Calculated properties

pristine TiN(100), one impact of a neutral 25 eV H atom, normally incident, impact parameters 1.08 Å (N, at the top) and 1.12 Å (Ti, 0.2 Å below the top), 0 K, depth zero at the highest host atom, positive inward, negative outward by r2SCAN molecular dynamics (remark: one trajectory, not a mean; leaves out the loss to the electrons, which may be larger) -> distance from the projectile to its nearest atom (at 68.5 fs) 1.21 Å
reconstructed clean β-Si₃N₄(0001), one impact of a neutral 25 eV Br atom, θ = 0° from the surface normal, impact parameter b = 1.78 Å (N, depth 0.8 Å) and 0.46 Å (Si, depth 1.9 Å), T_slab = 0 K, depth = 0 at the topmost host atom, negative above by r2SCAN molecular dynamics (remark: one trajectory, not a mean) -> distance from the projectile to its nearest atom (at 1.2 fs) 3.56 Å, distance from the projectile to its nearest atom (at 9.2 fs) 3.03 Å, distance from the projectile to its nearest atom (at 17.2 fs) 2.55 Å, distance from the projectile to its nearest atom (at 25.2 fs) 2.16 Å, distance from the projectile to its nearest atom (at 34.8 fs) 1.75 Å, distance from the projectile to its nearest atom (at 37.4 fs) 1.69 Å
a-SiO₂ bearing 4.1 Si–CH₃ groups per nm², one impact of a neutral 50 eV Ar atom, 0° incidence, line of flight 0.98 Å from a H atom sitting 1.2 Å above the top and 1.54 Å from another H atom sitting 1.4 Å above the top, T_slab = 0 K, depths below the topmost host atom (negative above) by r2SCAN molecular dynamics (remark: one trajectory, not a mean; a learned potential made the glass) -> distance from the projectile to its nearest atom (at 0.8 fs) 2.96 Å, distance from the projectile to its nearest atom (at 5 fs) 2.36 Å, distance from the projectile to its nearest atom (at 9.2 fs) 1.85 Å, distance from the projectile to its nearest atom (at 13.6 fs) 1.66 Å, distance from the projectile to its nearest atom (at 18 fs) 1.92 Å, distance from the projectile to its nearest atom (at 22.8 fs) 1.86 Å
clean Cu(111) surface, one impact of a neutral 75 eV Ar atom, normal incidence, aimed 0.1 Å from the center of the widest gap in the top layer, impact parameters 1.36 and 1.47 Å to two top-layer Cu atoms, slab temperature 0 K, depth measured from the topmost host atom (negative above it) by r2SCAN molecular dynamics (remark: one trajectory, not a mean) -> distance from the projectile to its nearest atom (at 22.7 fs) 1.57 Å, distance from the projectile to its nearest atom (at 27.3 fs) 1.84 Å, distance from the projectile to its nearest atom (at 48.4 fs) 1.42 Å, distance from the projectile to its nearest atom (at 137.6 fs) 2.36 Å, distance from the projectile to its nearest atom (at 243 fs) 2.96 Å, distance from the projectile to its nearest atom (at 303.9 fs) 4.17 Å
clean Si₀.₅Ge₀.₅(100) with the p(2×2) buckled-dimer reconstruction, one impact of a neutral 5 eV H atom, normal incidence, impact parameters 0.80 Å to top-layer Ge and 1.81 Å to Ge at depth 1.5 Å, slab at 0 K, depth measured from the topmost host atom, positive inward by r2SCAN molecular dynamics (remark: one trajectory, not a mean) -> distance from the projectile to its nearest atom (at 0.3 fs) 3.16 Å, distance from the projectile to its nearest atom (at 2.3 fs) 2.56 Å, distance from the projectile to its nearest atom (at 4.2 fs) 1.96 Å, distance from the projectile to its nearest atom (at 6 fs) 1.38 Å, distance from the projectile to its nearest atom (at 7.7 fs) 1.04 Å, distance from the projectile to its nearest atom (at 8.4 fs) 1.12 Å